DFT results

| compound | symmetry | functional | formation energy [eV per atom] |
|---|---|---|---|
| AlAuHfNi | P-3m1 | DFT (PBEsol) | -0.62 |